{"compound": "hydroxylated α-Al2O3(0001) (15.3 bridging OH/nm²)", "system": "gain peak (mostly the O-H stretch of hydrogen-bonded OH bonded to two Al and Ru) in the infrared difference spectrum (after less before, reacting groups only, field normal to the surface, 20 cm-1 line width) of the step Ru(dmbd)(CO)3 → Ru(dmbd)(CO)2* + CO (dmbd = 2,3-dimethylbutadiene), cell area 1.4 nm²", "method": "r2SCAN+rVV10", "remark": "not checked against measurements; the product may have lower forms", "per-cell gain in infrared absorption intensity, given as that of one equally tall line [km/mol]": 18}
{"compound": "dissociation of adsorbed AlH(CH3)2 into adsorbed AlH(CH3) and CH3 on mixed Al/Rh-terminated RhAl(110) precovered with 15.8 aluminum atoms per nm²", "system": "surface cell area 1.01 nm²", "method": "RPBE//rev-vdW-DF2", "remark": "the surface itself rearranges; the clean surface's value is doubtful", "transition-state energy relative to that on the clean surface, both referenced to the gas phase [eV]": 0.53}
{"compound": "transition state in the aqueous oxidation of the Ge-H bond of Ge(GeH3)3-H (a cluster model of germanium) by H2O2 with NH3", "system": "3 further explicit waters, etchant at 1 mol/L, its parts already together, one-step oxidation; at this point: Ge-O forms, H-O forms, Ge-H breaks, O-O breaks and H transfer", "method": "ωB97M-V/SMD//B3LYP-D4", "remark": "probably too high, as this functional overestimates saddles with a long O-O bond", "Ge(central)–H(leaving) Wiberg index": 0.64, "IAO net charge q(Ge) of the central atom [e]": 0.04, "partial charge on the leaving hydrogen from intrinsic atomic orbital analysis [e]": 0.07, "Wiberg bond index (WBI) for the incipient Ge–O bond": 0.15}
{"compound": "encounter complex for gas-phase conversion of Sn(C2H5)Cl3 and Zn(C2H5)2 into Sn(C2H5)2Cl2 and Zn(C2H5)Cl by ligand exchange", "system": "spin multiplicity 1", "method": "ωB97X-D3(BJ)", "Sn-Cl bond length (bond that breaks during the reaction) [Å]": 2.31, "Mayer bond index of the Sn-Cl bond that the reaction cleaves": 0.95, "Zn-C bond length (bond that breaks during the reaction) [Å]": 1.97, "Mayer bond index of the Zn-C bond that the reaction cleaves": 0.93, "d(Sn–C) for the bond formed by the reaction [Å]": 3.58, "Mayer bond order (MBO) of the Sn–C bond created during the reaction": 0.02}
{"compound": "Ti at the Σ19 (331)[1-10] symmetric tilt grain boundary in fcc Al", "system": "one solute atom per 0.87 nm²", "method": "DFT (PBEsol)", "remark": "the same calculation in r2SCAN missed its lab check; may depend on the cell's size", "E_seg at the most favorable segregation site, relative to a substitutional site in bulk Al (negative if bound) [eV]": -0.05}
{"compound": "cubic ZnS", "system": "V(S), N↑ − N↓ equivalent to 0 μB at q = +2 and 1 μB at q = +1", "method": "HSE06 + one-dimensional multiphonon theory", "remark": "one charge is never the lowest (negative U); from an extrapolated curve; near or past the s-wave limit, so it only shows fast capture; such values missed their lab check badly, and real capture can be far faster", "direct non-radiative multiphonon capture cross-section for electrons at 300 K, defect initially in charge state +2 [cm²]": 6.8e-13, "direct non-radiative multiphonon capture cross-section for electrons at 150 K, defect initially in charge state +2 [cm²]": 3.7e-13, "direct non-radiative multiphonon capture cross-section for electrons at 450 K, defect initially in charge state +2 [cm²]": 7.4e-13, "Cn (300 K, direct multiphonon capture, defect charge q = +2 before capture) [cm³/s]": 1.8e-05, "apparent activation energy for thermally activated electron capture, from σn(T) near 300 K, capture at charge +2 [eV]": 0.01}
{"compound": "Sn–O bond cleavage in Sn(OH)3-OSn(OH)3 (a cluster model of SnO2) by HF in aqueous solution", "system": "6 extra explicit H2O, [etchant] = 1 M, incoming ligand coordinates to the metal first", "method": "LC-ωPBE-D3(BJ)/SMD//B3LYP-D4", "remark": "this method missed its lab check; the vibrations don't confirm a saddle; includes the metal's uptake of water; the metal may hold too few waters; forms with a further bridge, which can be much lower, were left out", "ΔG(TS3, Sn–O cleavage) vs. separated reactants at 25 °C [kJ mol⁻¹]": -83.6}
{"compound": "In-Ga-O in the amorphous phase (In:Ga at. ratio 2:1)", "system": "H atom (of a hydroxyl; nearest O at 0.968 and 2.29 Å; its O has In at 2.18 Å (which has 5 O), In at 2.18 Å (6 O)) at interstitial H (charge -1; as a hydroxyl; nearest metals In at 2.5 Å, In at 2.6 Å, In at 2.7 Å, Ga at 2.8 Å and Ga at 3.1 Å)", "method": "DFT (r2SCAN)", "remark": "such values missed their lab check, which had only other elements; a learned potential made the glass; metals trap two of the electrons, and in HSE06 such forms are almost never as stable as charge +1; includes a lasting rearrangement of the glass", "²H QCC (C_Q) [MHz]": 0.296, "ηQ": 0.08}
{"compound": "VN", "space_group": "P-6m2", "system": "Rh(N), chemical-potential range limited by precipitation of the pure elements or by vacancies forming spontaneously, without other compounds as competing phases", "method": "optB86b-vdW on r2SCAN geometries", "remark": "not checked against measurements; may not be converged with the cell's size", "heat of solution of bulk rhodium at the V-rich limit [eV]": 6.54, "heat of solution of bulk rhodium at the N-rich limit [eV]": 9.27}
{"compound": "Si-terminated IrSi(011) (axes b < a < c) with 15.3 Si per nm² preadsorbed plus adsorbed atomic F", "system": "surface cell area 1.57 nm²", "method": "rev-vdW-DF2", "remark": "this method missed its lab check on clean surfaces; the surface itself rearranges; the layer is metastable", "energy of adsorption (negative = exothermic) [eV]": -5.73, "change in adsorption energy relative to the clean surface (positive = weaker binding) [eV]": -0.21}
{"compound": "5-atom Pd cluster on bare distorted cubic TaN(100)", "system": "most stable 3D or vertical isomer", "method": "DFT (PBEsol)", "remark": "a soft, vacancy-free slab, unlike the real crystal", "minimum Pd–Pd distance within the cluster [Å]": 2.59, "shortest distance to a surface N atom [Å]": 2.16, "total Bader charge of the cluster [e]": -0.97, "net spin magnetisation of the cluster by Hirshfeld partitioning [Bohr magnetons]": 0.0, "energy to detach the cluster from the support with its shape held frozen (positive if bound) [eV]": 9.84}
{"compound": "Rh(111) (clean surface)", "system": "I atom (bonded to H, and to 3 Rh of the surface) of intact adsorbed HI, adsorbed at an areal density of 1.01/nm²", "method": "PBEsol ΔSCF on r2SCAN+rVV10 geometries", "remark": "its lab check passed, but had no case like this; at best metastable, as a reacted form is lower", "I 3d5/2 core-level binding energy relative to EF (calibrated against one experimental peak) [eV]": 620.75}
{"compound": "gas-phase protonolysis TS for RuO(OH)F3 + H2O → RuO(OH)2F2 + HF", "system": "along the singlet reaction coordinate", "method": "ωB97X-D3(BJ)", "Ru···F separation in the bond undergoing cleavage [Å]": 2.17, "Ru–F Mayer BO (bond being broken)": 0.41, "H···O separation in the bond undergoing cleavage [Å]": 1.18, "H–O Mayer BO (bond being broken)": 0.52, "forming Ru–O bond length [Å]": 2.04, "MBO of the forming Ru–O bond": 0.67}
{"compound": "monoclinic HfO2", "system": "Si(Hf)–Ti(Hf) complex, charge +1, spin 1/2, about C1 symmetry, nucleus: O with 3 Hf at 2.07 to 2.18 Å and 1 O at 2.16 Å, 2.16 Å from the atom with the most spin", "method": "hybrid DFT (HSE06)", "remark": "a lower, rearranged state exists", "oxygen-17 hyperfine interaction tensor eigenvalue closest to zero [MHz]": 1.61, "principal component of A(¹⁷O) with the second-largest magnitude [MHz]": 2.15, "largest-magnitude principal value of the ¹⁷O hyperfine tensor [MHz]": -230, "core-polarization contribution to the ¹⁷O isotropic hyperfine coupling constant [MHz]": 66.2}
{"compound": "amorphous multicomponent oxide with In, Ga and Zn cations in a mole ratio of 5:1:6", "system": "Zn atom (neighbours O at 1.97, 1.99 and 2.05 Å; H at 1.64 Å; nearest metal Zn at 2.83 Å; 1.64 Å from the defect) at interstitial H (charge -1; as H on metal; nearest metals Zn at 1.6 Å, In at 2.0 Å, In at 3.3 Å, In at 3.3 Å and Zn at 3.4 Å)", "method": "LAK ΔSCF on r2SCAN geometries", "remark": "not checked against measurements; a learned potential made the glass; usually not the lowest form at this charge; without the cell's charged background, about 0.2 eV higher per unit of positive charge", "EB(Zn 2p) − ⟨EB(Zn 2p, defect-free film)⟩ [eV]": -0.32}
{"compound": "amorphous multicomponent oxide with In, Ga and Zn cations in a mole ratio of 2:3:1", "system": "O atom (bonded to 2 In and 2 Zn; 3.85 Å from the defect) at an O vacancy holding one H (charge -1; as H on metal; the missing O was bonded to 2 In, 1 Ga and 1 Zn; nearest metals In at 1.7 Å, Zn at 2.2 Å, Ga at 2.3 Å, In at 3.1 Å and Ga at 3.4 Å)", "method": "DFT (r2SCAN)", "remark": "such values missed their lab check; a learned potential made the glass; it may ionize in a larger cell; metals trap two of the electrons, and in HSE06 such forms are almost never as stable as charge +1", "¹⁷O quadrupole coupling C_Q (eQV_zz/h) [MHz]": 2.03, "ηQ": 0.08}
{"compound": "surface reaction AlHCl2_ads → AlHCl_ads + Cl_ads on single-crystal Co(0001)", "method": "RPBE//rev-vdW-DF2", "remark": "a bond is so stretched that an adsorbate may be little more than its pieces; the saddle has no imaginary mode on a rigid slab", "barrier height from the adsorbed reactant to the transition state [eV]": 0.04}
{"compound": "Cl_O defect in a-In-Ga-O (In/Ga = 1/5)", "system": "average over sites", "method": "DD-PBE0 + transition-state theory with r2SCAN prefactors", "remark": "a learned potential made the glass; not checked against measurements; a lower hop is often missed; one hop doesn't show how mobile it is", "decimal logarithm of the per-second rate for Cl hopping to another site over the lowest barrier, charge +1, at 100 °C": -15.4, "decimal logarithm of the per-second rate for Cl hopping to another site over the lowest barrier, charge +1, at 250 °C": -7.2, "decimal logarithm of the per-second rate for Cl hopping to another site over the lowest barrier, charge +1, at 400 °C": -2.7}
{"compound": "galena (PbS)", "space_group": "Fm-3m", "system": "Cl on S's site", "method": "r2SCAN+rVV10", "Bader charge of the Cl atom in charge state +1 [e]": -0.72}
{"compound": "gaseous InMe2(OPh)", "system": "name: dimethyl(phenoxo)indium", "method": "G0W0@ωB97X-D3(BJ)//ωB97X-D3(BJ)", "remark": "not checked against measurements", "negative of the energy of occupied level 20 relative to vacuum, counted from the highest, degenerate levels grouped [eV]": 24.5, "negative of the energy of occupied level 21 relative to vacuum, counted from the highest, degenerate levels grouped [eV]": 25.7, "negative of the energy of occupied level 22 relative to vacuum, counted from the highest, degenerate levels grouped [eV]": 30.1}
{"compound": "gas-phase protolysis RuCp2 + CH3CH2OH → Ru(CH3CH2O)Cp + CpH", "method": "ωB97M-V//ωB97X-D3(BJ)", "Eckart tunneling correction factor for the highest transition state at 100 °C": 1, "Eckart tunneling correction factor for the highest transition state at 200 °C": 1, "Eckart tunneling correction factor for the highest transition state at 300 °C": 1, "Eckart tunneling correction factor for the highest transition state at 400 °C": 1}
{"compound": "W(110) (clean surface)", "system": "C atom (bonded to H, 2 C and Ru; one of 2 alike) of intact adsorbed tricarbonyl(1,3-cyclohexadiene)ruthenium, adsorbed at an areal density of 0.88/nm²", "method": "r2SCAN on r2SCAN+rVV10 geometries", "remark": "partly dissociated, with a bond stretched by over 18%", "C Bader charge (ground state) [e]": -0.11, "Bader charge of C with the core hole (hole charge included) [e]": -1.20, "increase in the adsorbate's Bader electron population with the core hole (an overestimate of the charge transfer)": 0.88, "highest minus lowest initial-state C 1s core-level shift (CLS) among like atoms [eV]": 0.14}
{"compound": "F at the Σ3 (112)[1-10] symmetric tilt grain boundary in fcc Ir", "system": "substituting for Ir, 2.76 solute atoms per nm²", "method": "LAK + Landauer transport", "remark": "the same calculation in r2SCAN missed its lab check on pure metals' clean boundaries; may not be converged", "solute contribution to the specific grain boundary resistance [fΩ m²]": 0.146, "RA [fΩ m²]": 0.749, "mean electron reflection probability [%]": 59.5, "Landauer conductance per unit cross-sectional area [×10¹⁵ S/m²]": 0.7950}
{"compound": "low-cristobalite SiO2(101) (single-silanol coverage: 4.9 nm⁻²)", "system": "band of the O-H stretch of weakly hydrogen-bonded OH bonded to Si (the lower in wavenumber of 2 such; one mode per cell) at the reacting site after the step O-MoOCl3* + H2O → O-MoOCl2(OH)* + HCl (earlier: MoOCl4 binds at O-H and loses Cl as HCl), cell area 1.6 nm²", "method": "DFT (PBEsol)", "remark": "not checked against measurements; the product may have lower forms; rough, from few k-points", "infrared intensity per cell, sum of the two in-plane polarizations [km/mol]": 43}